r2SCAN+rVV10 run on non-defect Si-O bond near the interface of a-SiO2 covered by a-La2O3, 2.7 Å into the amorphous SiO2 from interface 1, total charge 0, reaction: among the atoms of Si-O + HF, a step that breaks La-F, La-O, La-O, La-O, La-F, O-Si and O-H and forms La-O, La-O, La-O, La-O, La-H, O-H and Si-F (remark: one path at one site in one model; may include a change elsewhere in the stack; not checked against measurements) finished: energy of the initial state relative to the neutral site alone and HF in the gas = -1.70 eV, energy of the final state relative to the neutral site alone and HF in the gas = -1.09 eV
r2SCAN run on monoclinic zirconium(IV) oxide, Nb_Zr-Sr_Zr complex, most stable configuration of each charge state (remark: not checked against measurements) finished: relaxation volume (charge -1, Fermi level at the valence band top) = 9.5 Å³, relaxation volume (charge -1, Fermi level at the conduction band bottom) = 9.4 Å³, slope of the formation energy with tensile biaxial strain in the (001) plane (charge -1, Fermi level at the valence band top) = -177 meV/%, slope of the formation energy with tensile strain under uniaxial stress along [100] (charge -1, Fermi level at the valence band top) = -83 meV/%
r2SCAN run on an As vacancy near the interface of HfO2 on Ga-terminated GaAs(001), 1.8 Å into the GaAs from interface 1, the upper cation-terminated (001) face of GaAs against HfO2, at a site bonded to 4 Ga, Fermi level at the VBM of GaAs, against grey As (remark: one site in one model; includes a wider rearrangement of the stack; not converged with the cell's size; not checked against measurements) finished: formation energy (charge -2) = 4.99 eV
PBEsol run on NbAl3 [I4/mmm], D022 structure, under a constant hydrostatic pressure of 4 GPa, in tension along [100], other stresses relaxed, stress and strain counted from the hydrostatic state finished: true tensile stress (at 1% tensile strain) = 2.27 GPa, true tensile stress (at 2.5% tensile strain) = 5.61 GPa, true tensile stress (at 5% tensile strain) = 10.9 GPa, true tensile stress (at 7.5% tensile strain) = 15.8 GPa, true tensile stress (at 10% tensile strain) = 19.9 GPa, true tensile stress (at 12.5% tensile strain) = 22.9 GPa
r2SCAN+rVV10 run on a-Y2O3, one He atom, at one cell's bottleneck, in a ring of 3 Y and 3 O atoms, centred 1.68 Å from the nearest atom of the undisturbed glass, closest contact He to O 2.08 Å, at the transition state (remark: a learned potential made the glass; bonds of the glass change) finished: harmonic wavenumber of the guest with the glass held still (highest mode) = 790 cm-1, harmonic wavenumber of the guest with the glass held still (2nd highest mode) = 650 cm-1
HSE06 run on germanium-I, Ni_Ge center, most stable configuration of each charge state (remark: the spin is unsure) finished: lowest principal value of the elastic dipole (positive if it expands the crystal) (charge -1, Fermi level at the valence band top) = -9.0 eV, middle principal value of the elastic dipole (positive if it expands the crystal) (charge -1, Fermi level at the valence band top) = -3.1 eV, highest principal value of the elastic dipole (positive if it expands the crystal) (charge -1, Fermi level at the valence band top) = 3.3 eV
r2SCAN + T-matrix and Boltzmann transport run on carbon (C) [Fd-3m, #227], Ni_i center, charge state +1, 1 unpaired electron, free-carrier scattering neglected, defect concentration 1 × 10²⁰ cm⁻³ (remark: this method missed its lab check on dopants that give free carriers; leaves out scattering by the defect's spin or reorientation; may not be converged in the phonon mesh; rough, as its electronic state depends on the k-points; rough, as an atom is too loosely held to be harmonic) finished: lattice thermal conductivity at 200 K = 446 W/(m K), lattice thermal conductivity at 400 K = 308 W/(m K), lattice thermal conductivity at 600 K = 294 W/(m K)
HSE06 on r2SCAN geometries run on F-43m GaSb with [Sn_Ga] = 1.1×10²¹ cm⁻³ (6.25% of Ga sites), periodic impurity array (q = 0), undoped r2SCAN+rVV10 latt. params., w/o SOC (remark: not checked against measurements) finished: Fermi level above the conduction band edge (undoped host with as many electrons in rigid bands) = 0.633 eV, density of states at the Fermi level (undoped host with as many electrons in rigid bands) = 6.3e+21 per eV per cm³
r2SCAN run on P on Si's site with added H near the interface of pseudomorphic Si0.5Ge0.5 on Si(001), at a depth of 3.4 Å in the Si from interface 1 (remark: one site in one model; one charge is only metastable; the passivant doesn't stay bonded at the defect; its depth differs with its charge; the same calculation in HSE06 missed its lab check) finished: transition level above valence band of Si0.5Ge0.5 (+2/0) = -0.36 eV, transition level above valence band of Si0.5Ge0.5 (+1/0) = -0.43 eV
HISS + one-dimensional multiphonon theory with HSE06 coupling run on beta-Si3N4 [P63/m], P on Si's site next to P on Si's site, net spin 1 μB at charge +1 and 0 μB at charge 0, in a metastable form at charge 0 (remark: one charge is never the lowest (negative U); depends on where the coupling is taken; such values missed their lab check badly, and real capture can be far faster) finished: direct multiphonon capture cross-section at 300 K (hole capture at charge 0) = 1.3e-21 cm²
r2SCAN+rVV10 run on SnO2(110) (rutile, initially clean) + 4.7 HBr(ads) per nm², reaction HBr(g) → HBr(surface, split or whole), surface area of 1.29 nm² per cell (remark: not checked against measurements; sensitive to the slab's thickness) finished: mean reaction energy (from zero up to this coverage) = -2.16 eV, mean reaction energy (from 3.1 per nm² up to this coverage) = -1.53 eV
HSE06 on r2SCAN geometries run on non-crystalline In–Ga–Zn oxide with [In]:[Ga]:[Zn] = 3:2:1, Ga atom (bonded to 4 O; 2.49 Å from the defect) at an O vacancy holding two H (charge +2; as one H on metal and a hydroxyl; the missing O was bonded to 3 In and 1 Ga; nearest metals In at 2.1 Å, In at 2.2 Å, Ga at 2.4 Å, In at 2.4 Å and Ga at 3.7 Å) (remark: such values missed their lab check; a learned potential made the glass) finished: quadrupole coupling C_Q of ⁷¹Ga = 21.8 MHz